Compound & Case & Theory & Remark & ΔE_ads for the molecularly adsorbed state (negative = stable) [eV] \\
\hline
amorphous Al₂O₃ with 7.2 OH per 100 Å² of surface & MoCl5 adsorbed on a full inhibitor layer of (dimethylamino)trimethylsilane (bound by SiMe3(NMe2) + H* → SiC3H9* + C2H7N; 2.7 per nm²), slab cell with a surface area of 1.11 nm² & HSE06-D3(BJ)//r2SCAN+rVV10 & not checked against measurements; one patch of a glass that a learned potential made; the slab has a lower form & -0.83 \\
bare TiN(100) & tricarbonyl(trimethylenemethane)ruthenium adsorbed on a full inhibitor layer of hexafluoroacetylacetone (enol) (bound by Hhfac → C5HO2F6* + ½ H2; 2.8 per nm²), 1.78 nm² cell & rev-vdW-DF2//r2SCAN+rVV10 & not checked against measurements; its electronic state is in doubt & -0.35 \\
amorphous SiO₂ with 4.1 OH per 100 Å² of surface & trimethylaluminium adsorbed on a full inhibitor layer of acetic acid (bound by AcOH + OH* → C2H3O2* + H2O; 3.4 per nm²), less one molecule per cell,, slab cell with a surface area of 1.45 nm² & rev-vdW-DF2//r2SCAN+rVV10 & not checked against measurements; one patch of a glass that a learned potential made; the slab has a lower form & -0.96 \\
bare (110) face of tungsten & benzotriazole adsorbed, slab cell with a surface area of 1.13 nm² & r2SCAN+rVV10 & - & -4.29 \\
2×1 reconstruction of Si(100) with one OH and one H coadsorbed on each dimer and OH at the same end of every dimer in a row & aniline adsorbed, slab cell with a surface area of 1.18 nm² & optB88-vdW//r2SCAN+rVV10 & not checked against measurements & -0.87 \\
AlN(0001) with 0.75 ML NH₂ + 0.25 ML NH₃ on the surface Al atoms & (1,3-cyclohexadiene)(p-cymene)ruthenium adsorbed, slab cell with a surface area of 1.00 nm² & optB88-vdW//r2SCAN+rVV10 & not checked against measurements; crowded by its periodic images; the polar slab has an unscreened field & -1.13 \\
amorphous Si3N4 with 4.3 NH2 and 4.3 NH per nm², carrying the product of Mo(C6H6)2 → Mo(C6H6)* + C6H6 & H2 adsorbed, slab cell with a surface area of 1.16 nm² & rev-vdW-DF2//r2SCAN+rVV10 & not checked against measurements; includes a rearrangement of the surface; one patch of a glass that a learned potential made; the adsorbed molecule has a nearly broken bond; the precursor's own reaction is doubtful; the slab has a lower form & -0.08 \\
bare (0001) face of cobalt & tetrakis(dimethylamido)titanium adsorbed, slab cell with a surface area of 0.84 nm² & optB88-vdW//r2SCAN+rVV10 & not checked against measurements; crowded by its periodic images & -1.93 \\